At the TASK level, a near-interface V_As–F defect at Al2O3 on the cation-terminated In0.5Ga0.5As(001) surface (4.9 Å into the In0.5Ga0.5As from interface 1, its upper cation-terminated (001) face against Al2O3) (remark: one site in one model; includes a wider rearrangement of the stack; the same calculation in HSE06 missed its lab check) shows a thermodynamic charge transition level ε(+2/0) referenced to the In0.5Ga0.5As valence band maximum of 0.18 eV.